Relaxed structures from a DFT study of these cases:
- a Si dangling bond (backed by three C) with added SH near the interface of Al2O3 on 4H-SiC(0001)
- a Si dangling bond (backed by three C) near the interface of Al2O3 on 4H-SiC(0001)

They can include metastable forms and reference structures, such as a clean host or a free molecule. Learned potentials proposed many of the starting structures, and made any amorphous part.

A periodic cell (Al50C75H4O81SSi75, charge +1, net moment 1 μB), relaxed in r2SCAN:
286
Lattice="11.0974 0 0 -0.4268 11.0892 0 0.2194 0.2714 24.2736" pbc="T T T"
C 8.172 0.785 0.119
C 10.323 3.068 0.212
C 7.311 3.737 0.199
C 4.277 4.433 0.166
C 6.477 6.647 0.215
C 0.425 8.195 0.198
C 5.576 9.62 0.175
C 0.05 0.08 0.27
C 5.173 1.511 0.302
C 3.419 7.515 0.273
C 8.667 8.9 0.256
C 2.574 10.477 0.265
C 2.209 2.332 0.361
C 1.284 5.227 0.365
C 9.455 5.967 0.416
Si 6.482 0.253 0.798
Si 8.603 2.509 0.781
Si 5.61 3.262 0.832
Si 4.739 6.179 0.762
Si 6.883 8.387 0.787
Si 0.459 1.832 0.874
Si 7.727 5.437 0.892
Si 1.698 7.007 0.864
Si 3.922 9.202 0.903
Si 0.872 9.875 0.877
Si 8.992 10.665 0.852
Si 3.493 1.066 0.972
Si 2.642 4.048 0.995
Si 10.7 4.726 1.046
Si 9.908 7.683 0.983
C 6.469 0.292 2.714
C 8.6 2.517 2.713
C 5.603 3.266 2.737
C 4.735 6.223 2.697
C 6.905 8.433 2.706
C 9.024 10.662 2.745
C 3.475 1.054 2.813
C 0.492 1.797 2.765
C 2.618 4.022 2.836
C 7.732 5.467 2.778
C 1.749 6.963 2.766
C 9.88 7.699 2.833
C 3.889 9.201 2.77
C 0.914 9.919 2.762
C 10.716 4.736 2.873
Si 1.76 0.553 3.406
Si 9.87 1.297 3.382
Si 6.894 2.022 3.355
Si 3.918 2.785 3.424
Si 0.912 3.506 3.448
Si 8.996 4.229 3.423
Si 6.021 4.991 3.381
Si 3.05 5.757 3.408
Si 8.16 7.197 3.402
Si 5.189 7.943 3.356
Si 2.19 8.685 3.405
Si 10.3 9.432 3.411
Si 7.317 10.155 3.369
Si 4.35 10.906 3.406
Si 0.061 6.473 3.453
C 1.768 0.553 5.29
C 9.876 1.3 5.278
C 6.887 2.028 5.26
C 3.91 2.778 5.301
C 0.919 3.511 5.319
C 9.012 4.244 5.306
C 6.027 4.998 5.278
C 3.053 5.748 5.294
C 0.065 6.475 5.324
C 8.165 7.21 5.292
C 5.184 7.949 5.263
C 2.198 8.686 5.292
C 10.306 9.437 5.295
C 7.315 10.159 5.265
C 4.338 10.904 5.287
Si 6.469 0.305 5.908
Si 3.481 1.046 5.908
Si 0.488 1.783 5.918
Si 8.584 2.52 5.912
Si 5.621 3.271 5.91
Si 2.63 4.021 5.918
Si 10.727 4.747 5.93
Si 7.736 5.487 5.921
Si 4.759 6.234 5.92
Si 1.772 6.968 5.94
Si 9.873 7.711 5.926
Si 6.886 8.442 5.916
Si 3.907 9.18 5.919
Si 0.919 9.917 5.92
Si 9.015 10.664 5.906
C 6.466 0.301 7.793
C 3.491 1.046 7.781
C 0.499 1.782 7.798
C 8.582 2.52 7.794
C 5.63 3.276 7.795
C 2.638 4.024 7.791
C 10.733 4.75 7.805
C 7.753 5.493 7.801
C 4.765 6.236 7.806
C 1.775 6.959 7.821
C 9.878 7.714 7.802
C 6.886 8.442 7.803
C 3.904 9.183 7.813
C 0.929 9.906 7.797
C 9.014 10.662 7.785
Si 8.158 0.795 8.441
Si 5.197 1.547 8.417
Si 2.234 2.296 8.39
Si 10.288 3.021 8.394
Si 7.333 3.783 8.449
Si 4.349 4.509 8.427
Si 1.345 5.235 8.448
Si 9.456 5.996 8.447
Si 8.59 8.94 8.443
Si 2.625 10.425 8.449
Si 10.731 11.121 8.397
Si 6.476 6.716 8.455
Si 3.48 7.46 8.458
Si 0.488 8.185 8.451
Si 5.611 9.669 8.46
C 8.141 0.789 10.344
C 5.201 1.562 10.286
C 2.249 2.312 10.269
C 10.283 3.007 10.261
C 4.36 4.503 10.319
C 9.479 6.007 10.323
C 6.488 6.708 10.338
C 0.495 8.172 10.343
C 8.588 8.947 10.32
C 10.734 11.105 10.266
C 7.355 3.8 10.362
C 1.345 5.217 10.355
C 3.471 7.455 10.358
C 5.601 9.662 10.363
C 2.623 10.443 10.357
Si 0.506 1.77 10.67
Si 8.588 2.508 10.911
Si 5.655 3.277 10.905
Si 2.658 4.026 10.915
Si 10.709 4.726 10.941
Si 4.786 6.232 10.95
Si 9.016 10.66 10.93
Si 6.422 0.3 10.986
Si 3.509 1.091 10.952
Si 7.808 5.542 11.036
Si 1.764 6.932 10.972
Si 9.871 7.732 10.981
Si 6.889 8.427 11.002
Si 3.891 9.181 10.968
Si 0.919 9.889 10.955
H 4.757 6.196 12.439
O 10.603 4.59 12.529
O 6.186 0.349 12.609
O 3.683 1.22 12.63
O 8.496 2.469 12.578
O 5.666 3.231 12.578
O 2.812 4.054 12.604
O 1.819 6.879 12.634
O 9.741 7.897 12.629
O 6.91 8.273 12.596
O 3.758 9.286 12.616
O 0.87 9.684 12.596
O 9.111 10.728 12.567
S 0.727 1.589 12.705
O 8.03 5.689 12.669
H 0.929 2.913 12.837
Al 4.101 2.989 13.531
Al 4.242 10.858 13.478
Al 8.092 7.41 13.584
Al 9.332 4.186 13.706
Al 1.976 8.511 13.692
Al 10.099 9.448 13.734
Al 9.605 1.123 13.797
Al 6.933 2.39 13.773
Al 2.523 5.444 13.949
O 10.182 2.742 14.445
O 7.946 1.048 14.597
O 5.147 2.007 14.639
O 7.694 3.827 14.592
O 8.657 8.869 14.632
O 2.682 10.161 14.611
O 10.347 11.071 14.607
O 3.923 4.429 14.725
O 2.844 7.105 14.734
O 0.451 8.798 14.795
O 1.232 4.563 14.995
O 9.711 5.396 15.021
Al 1.017 11.022 14.961
O 5.12 10.515 15.145
O 1.946 1.641 15.17
O 7.506 6.835 15.249
Al 0.653 2.822 15.264
Al 7.865 5.17 15.749
Al 6.68 11.206 15.784
Al 0.08 5.541 15.981
Al 3.802 9.633 16.071
Al 4.713 1.384 16.23
Al 8.101 8.378 16.238
Al 4.419 4.41 16.422
Al 2.826 7.178 16.494
O 0.958 6.907 16.641
Al 0.347 8.624 16.633
O 0.548 10.611 16.696
O 10.932 2.384 16.806
O 6.208 4.408 16.769
O 4.525 8.015 16.811
O 6.374 1.393 16.896
O 2.306 8.888 16.874
O 7.346 10.025 16.905
O 4.041 2.788 17.134
O 3.457 11.13 17.052
O 9.67 8.443 17.172
O 8.853 5.065 17.309
O 3.23 5.546 17.264
Al 0.212 0.888 17.6
O 0.292 4.733 17.637
Al 6.816 2.955 17.69
O 7.274 7.446 17.731
Al 9.987 3.588 17.823
Al 1.919 10.434 17.888
O 8.483 2.627 18.118
Al 5.609 7.782 18.197
O 1.817 1.081 18.417
Al 1.842 5.178 18.395
Al 8.632 6.478 18.36
Al 3.249 2.113 18.561
O 9.632 11.237 18.608
O 0.562 9.043 18.653
Al 7.111 10.312 18.693
O 5.531 9.478 18.894
Al 9.883 9.046 18.999
O 2.34 3.557 19.178
Al 9.116 1.484 19.437
O 10.539 2.698 19.353
O 6.133 3.457 19.358
O 9.814 7.222 19.432
O 2.689 9.985 19.38
O 4.571 1.193 19.482
O 5.348 6.452 19.503
O 7.334 0.805 19.583
O 8.169 9.288 19.623
O 1.682 6.433 19.678
Al 4.301 10.481 19.664
O 8.125 5.498 19.765
Al 1.769 8.401 19.84
Al 6.463 5.108 19.93
Al 0.988 2.843 20.113
Al 5.913 2.035 20.442
O 3.361 8.106 20.624
Al 9.427 6.271 20.924
O 1.499 1.37 21.048
Al 4.428 6.877 21.037
O 10.195 9.673 20.967
O 9.601 1.132 21.23
O 0.708 4.184 21.206
Al 1.516 5.814 21.419
Al 8.498 9.175 21.412
O 4.503 10.324 21.433
Al 11.147 0.248 21.475
O 1.358 9.094 21.527
O 4.424 2.553 21.608
O 3.425 5.468 21.6
O 11.022 6.834 21.74
O 8.282 7.384 21.721
O 7.198 2.333 21.793
O 6.436 5.137 21.777
O 5.718 7.867 21.849
O 9.252 4.682 22.013
Al 3.02 9.331 22.023
O 7.255 10.344 21.98
Al 2.98 1.447 22.105
Al 8.24 0.929 22.381
Al 7.657 3.95 22.502
Al -0.021 8.521 22.509
Al 5.736 9.585 22.48
Al 3.949 4.063 22.601
Al 6.876 6.774 22.559
Al 10.848 4.203 22.723
O 2.749 10.967 23.033
O 0.394 0.338 23.137
O 3.525 8.067 23.135
O 9.355 9.144 23.124
O 2.602 2.822 23.171
O 1.234 5.264 23.226
H 5.366 1.773 23.482
H 9.727 6.288 23.602

A periodic cell (Al50C75H4O81SSi75, charge +1, net moment 1 μB), relaxed in r2SCAN:
286
Lattice="11.0974 0 0 -0.4268 11.0892 0 0.2194 0.2714 24.2736" pbc="T T T"
C 8.172 0.783 0.118
C 10.322 3.066 0.213
C 7.31 3.735 0.199
C 4.277 4.431 0.166
C 6.477 6.645 0.215
C 0.424 8.193 0.198
C 5.576 9.618 0.175
C 0.049 0.079 0.269
C 5.172 1.509 0.302
C 3.419 7.514 0.274
C 8.666 8.898 0.256
C 2.573 10.476 0.264
C 2.208 2.33 0.36
C 1.283 5.224 0.363
C 9.454 5.965 0.416
Si 6.482 0.252 0.797
Si 8.603 2.507 0.782
Si 5.61 3.261 0.832
Si 4.739 6.178 0.763
Si 6.883 8.385 0.788
Si 0.459 1.83 0.875
Si 7.726 5.435 0.892
Si 1.698 7.005 0.865
Si 3.922 9.201 0.903
Si 0.871 9.873 0.877
Si 8.991 10.663 0.852
Si 3.493 1.065 0.972
Si 2.642 4.046 0.994
Si 10.699 4.724 1.046
Si 9.907 7.681 0.984
C 6.469 0.292 2.713
C 8.6 2.517 2.713
C 5.603 3.266 2.737
C 4.735 6.223 2.697
C 6.905 8.433 2.706
C 9.024 10.662 2.745
C 3.475 1.054 2.813
C 0.492 1.797 2.765
C 2.618 4.023 2.835
C 7.732 5.467 2.777
C 1.749 6.963 2.766
C 9.88 7.7 2.834
C 3.889 9.201 2.77
C 0.913 9.919 2.762
C 10.716 4.736 2.874
Si 1.759 0.553 3.406
Si 9.87 1.298 3.382
Si 6.894 2.023 3.355
Si 3.918 2.786 3.423
Si 0.912 3.507 3.449
Si 8.996 4.229 3.424
Si 6.022 4.992 3.381
Si 3.05 5.757 3.409
Si 8.16 7.197 3.402
Si 5.189 7.943 3.356
Si 2.19 8.686 3.406
Si 10.3 9.433 3.412
Si 7.317 10.155 3.369
Si 4.35 10.906 3.405
Si 0.061 6.473 3.454
C 1.768 0.555 5.29
C 9.876 1.302 5.279
C 6.887 2.03 5.259
C 3.91 2.781 5.301
C 0.919 3.513 5.32
C 9.012 4.246 5.307
C 6.028 5 5.277
C 3.053 5.75 5.295
C 0.065 6.476 5.325
C 8.165 7.211 5.292
C 5.186 7.951 5.262
C 2.197 8.688 5.293
C 10.306 9.439 5.295
C 7.317 10.162 5.266
C 4.338 10.905 5.285
Si 6.47 0.306 5.907
Si 3.482 1.048 5.906
Si 0.488 1.786 5.919
Si 8.583 2.523 5.912
Si 5.622 3.273 5.909
Si 2.63 4.022 5.92
Si 10.726 4.749 5.931
Si 7.737 5.489 5.921
Si 4.759 6.236 5.919
Si 1.772 6.969 5.941
Si 9.873 7.714 5.926
Si 6.887 8.445 5.916
Si 3.908 9.181 5.917
Si 0.918 9.92 5.921
Si 9.018 10.667 5.908
C 6.467 0.303 7.791
C 3.493 1.048 7.777
C 0.5 1.788 7.798
C 8.582 2.524 7.794
C 5.631 3.28 7.793
C 2.638 4.027 7.794
C 10.733 4.754 7.806
C 7.754 5.497 7.802
C 4.766 6.239 7.805
C 1.775 6.962 7.823
C 9.879 7.718 7.802
C 6.888 8.447 7.802
C 3.906 9.184 7.809
C 0.928 9.912 7.8
C 9.019 10.668 7.789
Si 8.159 0.799 8.441
Si 5.199 1.55 8.411
Si 2.236 2.297 8.391
Si 10.287 3.026 8.394
Si 7.332 3.787 8.449
Si 4.349 4.512 8.427
Si 9.457 6.001 8.449
Si 0.487 8.19 8.45
Si 8.592 8.946 8.444
Si 2.628 10.426 8.441
Si 10.734 11.134 8.407
Si 1.343 5.236 8.453
Si 6.476 6.721 8.455
Si 3.48 7.462 8.457
Si 5.612 9.673 8.458
C 8.141 0.794 10.341
C 5.206 1.567 10.28
C 2.253 2.31 10.268
C 10.275 3.017 10.258
C 4.358 4.507 10.316
C 9.478 6.017 10.325
C 6.488 6.716 10.337
C 0.495 8.181 10.341
C 8.591 8.957 10.321
C 2.628 10.444 10.345
C 10.742 11.131 10.287
C 7.352 3.807 10.364
C 1.34 5.219 10.361
C 3.47 7.458 10.355
C 5.602 9.666 10.361
Si 0.505 1.807 10.688
Si 3.52 1.089 10.932
Si 8.581 2.513 10.91
Si 5.651 3.283 10.904
Si 2.656 4.028 10.925
Si 10.701 4.731 10.949
Si 4.786 6.235 10.948
Si 0.925 9.895 10.943
Si 9.018 10.672 10.934
Si 6.423 0.304 10.983
Si 7.806 5.551 11.036
Si 1.762 6.937 10.97
Si 9.871 7.742 10.981
Si 6.892 8.434 11.002
Si 3.894 9.182 10.963
H 4.763 6.203 12.437
O 10.566 4.574 12.529
O 6.179 0.354 12.606
O 3.657 1.199 12.615
O 8.48 2.459 12.574
O 5.653 3.222 12.576
O 2.841 4.078 12.602
O 1.809 6.895 12.631
O 9.749 7.914 12.631
O 6.916 8.285 12.597
O 3.76 9.284 12.611
O 0.9 9.714 12.588
O 9.095 10.735 12.571
H 1.472 0.792 12.71
O 8.023 5.702 12.67
S 0.683 1.874 12.753
Al 4.089 2.991 13.53
Al 4.245 10.855 13.486
Al 8.092 7.416 13.588
Al 9.301 4.198 13.714
Al 2.003 8.514 13.683
Al 10.087 9.47 13.729
Al 9.583 1.131 13.801
Al 6.918 2.383 13.769
Al 2.517 5.426 13.948
O 10.104 2.754 14.487
O 7.926 1.042 14.598
O 5.122 1.978 14.625
O 7.653 3.84 14.582
O 8.663 8.873 14.64
O 2.701 10.134 14.617
O 10.362 11.098 14.58
O 3.917 4.415 14.736
O 2.846 7.092 14.727
O 0.467 8.854 14.797
O 1.224 4.541 14.978
O 9.692 5.412 15.017
Al 1.008 10.947 15.003
O 5.125 10.497 15.148
O 1.955 1.568 15.165
Al 0.657 2.775 15.173
O 7.493 6.844 15.25
Al 7.842 5.174 15.749
Al 6.669 11.203 15.791
Al 0.075 5.515 15.964
Al 3.809 9.617 16.078
Al 4.69 1.375 16.227
Al 8.097 8.376 16.242
Al 4.408 4.402 16.431
Al 2.816 7.166 16.487
O 0.945 6.899 16.605
Al 0.34 8.61 16.642
O 0.528 10.59 16.724
O 10.969 2.381 16.778
O 6.196 4.406 16.775
O 4.521 8.001 16.813
O 6.356 1.392 16.891
O 2.301 8.875 16.88
O 7.343 10.022 16.909
O 4.028 2.779 17.135
O 3.456 11.112 17.059
O 9.666 8.435 17.174
O 8.838 5.048 17.303
O 3.217 5.539 17.266
Al 0.217 0.897 17.605
O 0.28 4.737 17.637
Al 6.817 2.95 17.684
O 7.274 7.437 17.735
Al 9.994 3.567 17.789
Al 1.915 10.42 17.898
O 8.488 2.607 18.097
Al 5.607 7.77 18.198
O 1.822 1.068 18.424
Al 1.832 5.164 18.396
Al 8.633 6.462 18.356
Al 3.247 2.106 18.566
O 9.635 11.227 18.606
O 0.56 9.019 18.66
Al 7.108 10.303 18.696
O 5.528 9.468 18.895
Al 9.88 9.039 18.999
O 2.335 3.55 19.181
O 10.547 2.678 19.329
Al 9.117 1.474 19.427
O 6.139 3.447 19.356
O 9.809 7.213 19.43
O 2.685 9.973 19.389
O 4.57 1.186 19.484
O 5.346 6.441 19.503
O 7.333 0.799 19.581
O 8.168 9.283 19.625
O 1.678 6.421 19.678
Al 4.298 10.474 19.662
O 8.125 5.487 19.766
Al 1.767 8.385 19.846
Al 6.463 5.098 19.928
Al 0.983 2.834 20.112
Al 5.915 2.027 20.44
O 3.358 8.093 20.628
Al 9.424 6.264 20.922
O 1.497 1.364 21.049
Al 4.429 6.866 21.037
O 10.194 9.667 20.97
O 9.601 1.13 21.226
O 0.699 4.175 21.205
Al 1.513 5.804 21.417
Al 8.497 9.169 21.413
O 4.503 10.316 21.432
Al 11.145 0.243 21.474
O 1.357 9.085 21.531
O 4.424 2.548 21.607
O 3.423 5.459 21.601
O 11.02 6.827 21.739
O 8.281 7.377 21.722
O 7.197 2.327 21.793
O 6.433 5.131 21.777
O 5.718 7.86 21.848
O 9.248 4.676 22.015
Al 3.02 9.324 22.021
O 7.254 10.34 21.981
Al 2.98 1.443 22.104
Al 8.241 0.925 22.379
Al 7.654 3.944 22.502
Al -0.024 8.514 22.509
Al 5.735 9.579 22.48
Al 3.951 4.057 22.601
Al 6.875 6.768 22.558
Al 10.844 4.198 22.724
O 2.748 10.963 23.032
O 0.39 0.34 23.137
O 3.528 8.065 23.137
O 9.353 9.139 23.125
O 2.603 2.818 23.17
O 1.232 5.258 23.225
H 5.366 1.772 23.482
H 9.727 6.287 23.602

A periodic cell (Al50C75H4O81SSi75), relaxed in r2SCAN:
286
Lattice="11.0974 0 0 -0.4268 11.0892 0 0.2194 0.2714 24.2736" pbc="T T T"
C 8.172 0.785 0.12
C 10.324 3.07 0.218
C 7.312 3.736 0.204
C 4.279 4.428 0.167
C 6.481 6.645 0.218
C 0.432 8.196 0.202
C 5.58 9.616 0.176
C 0.052 0.077 0.288
C 5.172 1.507 0.306
C 3.427 7.505 0.279
C 8.67 8.901 0.261
C 2.583 10.467 0.276
C 2.209 2.326 0.371
C 1.291 5.229 0.376
C 9.458 5.969 0.419
Si 6.48 0.254 0.796
Si 8.603 2.511 0.782
Si 5.606 3.261 0.831
Si 4.737 6.179 0.759
Si 6.886 8.39 0.785
Si 8.995 10.672 0.849
Si 0.455 1.829 0.874
Si 7.729 5.44 0.892
Si 1.7 7.009 0.861
Si 3.919 9.199 0.897
Si 0.87 9.886 0.876
Si 3.489 1.063 0.971
Si 2.636 4.047 0.993
Si 10.704 4.732 1.046
Si 9.911 7.689 0.983
C 6.472 0.291 2.715
C 8.602 2.517 2.716
C 5.606 3.265 2.738
C 4.739 6.221 2.698
C 6.908 8.433 2.706
C 9.025 10.662 2.747
C 3.477 1.054 2.815
C 0.494 1.798 2.768
C 2.622 4.022 2.838
C 7.735 5.467 2.78
C 1.753 6.965 2.768
C 9.884 7.701 2.836
C 3.893 9.2 2.77
C 0.918 9.919 2.768
C 10.72 4.738 2.876
Si 5.19 7.944 3.35
Si 1.76 0.553 3.404
Si 9.872 1.298 3.381
Si 6.895 2.023 3.352
Si 3.918 2.786 3.421
Si 0.914 3.508 3.447
Si 8.999 4.231 3.422
Si 6.022 4.993 3.378
Si 3.051 5.759 3.403
Si 8.163 7.2 3.399
Si 2.191 8.688 3.402
Si 10.303 9.436 3.409
Si 7.319 10.157 3.367
Si 4.349 10.905 3.4
Si 0.065 6.477 3.452
C 1.771 0.556 5.291
C 9.879 1.302 5.281
C 6.89 2.03 5.26
C 3.913 2.781 5.302
C 0.922 3.514 5.321
C 9.015 4.246 5.308
C 6.031 4.999 5.278
C 3.056 5.75 5.294
C 0.068 6.478 5.326
C 8.168 7.212 5.293
C 5.189 7.951 5.262
C 2.2 8.689 5.295
C 10.309 9.44 5.297
C 7.32 10.162 5.268
C 4.341 10.905 5.285
Si 6.473 0.305 5.903
Si 3.486 1.047 5.902
Si 0.491 1.785 5.916
Si 8.586 2.522 5.909
Si 5.625 3.273 5.905
Si 2.634 4.022 5.915
Si 10.73 4.75 5.928
Si 7.74 5.489 5.917
Si 4.763 6.235 5.914
Si 1.776 6.969 5.937
Si 9.876 7.713 5.923
Si 6.89 8.444 5.912
Si 3.912 9.181 5.913
Si 0.922 9.919 5.917
Si 9.021 10.665 5.906
C 6.469 0.304 7.791
C 3.495 1.049 7.777
C 0.502 1.788 7.799
C 8.584 2.525 7.794
C 5.633 3.28 7.793
C 2.64 4.027 7.793
C 10.735 4.755 7.806
C 7.756 5.498 7.802
C 4.769 6.24 7.805
C 1.777 6.962 7.823
C 9.881 7.719 7.802
C 6.891 8.447 7.803
C 3.909 9.185 7.81
C 0.929 9.913 7.8
C 9.021 10.668 7.79
Si 8.162 0.798 8.437
Si 5.202 1.55 8.408
Si 2.239 2.297 8.386
Si 10.29 3.026 8.39
Si 7.335 3.787 8.445
Si 4.352 4.512 8.422
Si 1.347 5.236 8.448
Si 9.46 6.001 8.445
Si 0.49 8.189 8.446
Si 8.595 8.945 8.44
Si 2.631 10.426 8.437
Si 10.737 11.133 8.403
Si 6.48 6.721 8.451
Si 3.484 7.462 8.452
Si 5.616 9.672 8.455
C 8.143 0.795 10.341
C 5.208 1.567 10.28
C 2.255 2.311 10.268
C 10.277 3.018 10.257
C 4.36 4.508 10.315
C 9.481 6.017 10.325
C 6.49 6.716 10.337
C 0.497 8.181 10.341
C 8.594 8.957 10.321
C 2.63 10.444 10.344
C 10.744 11.131 10.287
C 7.353 3.808 10.364
C 1.343 5.22 10.361
C 3.473 7.458 10.355
C 5.605 9.667 10.362
Si 0.506 1.808 10.682
Si 3.521 1.091 10.927
Si 8.582 2.514 10.905
Si 5.652 3.284 10.901
Si 2.658 4.03 10.921
Si 10.703 4.732 10.945
Si 4.788 6.237 10.944
Si 0.926 9.897 10.939
Si 9.018 10.673 10.931
Si 6.424 0.306 10.98
Si 7.808 5.552 11.033
Si 1.764 6.939 10.967
Si 9.873 7.743 10.977
Si 6.894 8.436 10.999
Si 3.895 9.184 10.959
H 4.763 6.203 12.434
O 10.568 4.573 12.527
O 6.181 0.359 12.606
O 3.657 1.2 12.614
O 8.481 2.46 12.573
O 5.654 3.222 12.576
O 2.843 4.079 12.601
O 1.813 6.897 12.631
O 9.752 7.915 12.63
O 6.92 8.285 12.596
O 3.76 9.285 12.61
O 0.901 9.716 12.587
O 9.097 10.735 12.57
H 1.472 0.793 12.709
S 0.682 1.875 12.75
O 8.027 5.7 12.669
Al 4.088 2.989 13.527
Al 4.247 10.857 13.484
Al 8.096 7.417 13.585
Al 9.3 4.199 13.707
Al 2.007 8.518 13.678
Al 10.088 9.472 13.725
Al 9.584 1.132 13.796
Al 6.92 2.381 13.763
Al 2.518 5.428 13.944
O 10.102 2.756 14.485
O 7.927 1.043 14.597
O 5.117 1.974 14.625
O 7.652 3.84 14.581
O 8.667 8.872 14.64
O 2.704 10.136 14.614
O 10.36 11.1 14.58
O 3.918 4.415 14.738
O 2.849 7.093 14.727
O 0.47 8.861 14.798
O 1.224 4.542 14.976
O 9.694 5.41 15.015
Al 1.008 10.946 15.002
O 5.131 10.49 15.143
O 1.954 1.568 15.162
Al 0.656 2.775 15.168
O 7.496 6.844 15.248
Al 7.845 5.173 15.748
Al 6.669 11.205 15.791
Al 0.076 5.516 15.965
Al 3.813 9.617 16.076
Al 4.688 1.381 16.23
Al 8.099 8.378 16.243
Al 4.407 4.404 16.433
Al 2.815 7.168 16.487
O 0.943 6.903 16.599
Al 0.339 8.614 16.645
O 0.527 10.594 16.724
O 10.971 2.386 16.775
O 6.195 4.405 16.776
O 4.521 7.999 16.817
O 6.356 1.397 16.888
O 2.303 8.877 16.876
O 7.345 10.024 16.907
O 4.025 2.782 17.139
O 3.458 11.113 17.051
O 9.666 8.439 17.175
O 8.842 5.054 17.3
O 3.214 5.54 17.267
Al 0.218 0.903 17.607
O 0.283 4.741 17.638
Al 6.815 2.951 17.692
O 7.271 7.438 17.734
Al 9.997 3.571 17.791
Al 1.918 10.424 17.895
O 8.488 2.616 18.098
Al 5.606 7.771 18.208
O 1.826 1.07 18.417
Al 1.834 5.166 18.407
Al 8.631 6.464 18.36
Al 3.248 2.109 18.575
O 9.63 11.234 18.597
O 0.564 9.018 18.657
Al 7.112 10.305 18.697
O 5.53 9.473 18.89
Al 9.885 9.041 19.01
O 2.334 3.551 19.186
O 10.553 2.677 19.323
Al 9.117 1.476 19.429
O 6.135 3.452 19.36
O 9.81 7.212 19.428
O 2.687 9.98 19.384
O 4.574 1.186 19.48
O 5.345 6.446 19.513
O 7.336 0.802 19.573
O 8.168 9.28 19.625
O 1.68 6.425 19.683
Al 4.3 10.472 19.669
O 8.124 5.488 19.764
Al 6.461 5.104 19.94
Al 1.771 8.391 19.851
Al 0.981 2.84 20.123
Al 5.906 2.034 20.451
O 3.368 8.105 20.62
Al 9.428 6.267 20.927
O 1.496 1.368 21.046
O 10.196 9.679 20.954
Al 4.427 6.877 21.061
O 9.599 1.139 21.222
O 0.691 4.184 21.203
Al 1.511 5.81 21.431
Al 8.505 9.172 21.419
O 4.513 10.317 21.432
Al 11.141 0.25 21.486
O 1.361 9.083 21.53
O 4.418 2.549 21.604
O 3.423 5.46 21.602
O 11.02 6.837 21.736
O 8.283 7.38 21.718
O 7.197 2.332 21.791
O 6.439 5.136 21.781
O 5.73 7.867 21.848
O 9.25 4.68 22.015
Al 3.022 9.33 22.034
O 7.26 10.346 21.978
Al 2.971 1.44 22.118
Al 8.245 0.931 22.388
Al 7.656 3.947 22.512
Al -0.012 8.517 22.527
Al 5.743 9.584 22.486
Al 3.942 4.057 22.611
Al 6.882 6.773 22.566
Al 10.847 4.205 22.736
O 2.757 10.962 23.026
O 0.396 0.336 23.138
O 3.532 8.051 23.127
O 9.362 9.14 23.12
O 2.6 2.82 23.17
O 1.232 5.263 23.224
H 5.365 1.769 23.485
H 9.731 6.291 23.605
